TaGe (space group F-43m)
functional: r²SCAN
V/N: 25 A^3/atom